First-principles data

Compound & Space group & System & Method & Remark & Result \\
\hline
tetragonal SrCuSeF & P4/nmm & La_Sr & r2SCAN with HSE06 band edges & further charges may be stable & no. of unpaired e⁻ (charge +1) 0.00; no. of unpaired e⁻ (charge 0) 1 \\
monoclinic MgNi₄O₅(O₂)₂ & P2/c & - & DFT-r2SCAN & - & first-neighbor distance r(O–O) 1.34 Å; dNN(Ni–O) 1.82 Å; dNN(Mg–O) 2.10 Å \\
ferroelectric orthorhombic hafnium dioxide & - & Ni_Hf & r2SCAN with HSE06 band edges & - & no. of unpaired e⁻ (charge -4) 0.00 \\
hexagonal SrIn₃(101̄1) surface & P6₃/mmc & terminated by 2 In, with Sr beneath & DFT-r2SCAN & - & surface energy σ 0.58 J/m2 \\
C4H5CdN2O4P & P21/c & (100) surface, ending in H (out of CHN) over CN (out of CHN) and C2H2, from the bulk band edges & DFT-HSE06 & - & ionization energy 6.71 eV \\
tetragonal hafnium orthosilicate & I4₁/amd & B_Si-Ti_Hf & PBE0 & the host may rearrange around B_Si–Ti_Hf(+1); the host may rearrange around B_Si–Ti_Hf(+2) & (2+/+) thermodynamic transition level above the valence band edge 0.54 eV \\
wurtzite zinc(II) oxide & - & V_O-Hᵢ & PBE0 & the atom fills the vacancy & Eb (V_O⁰ + Hᵢ⁺ -> (V_O–Hᵢ)⁺, isolated defects minus complex) 0.86 eV \\
alpha-quartz SiO2 & P3221 & Hf on Si's site next to interstitial F & DFT-HSE06 & Hf_Si–F_i can rearrange into a lower defect; shallow levels aren't counted & minimum stable defect charge q -1 e \\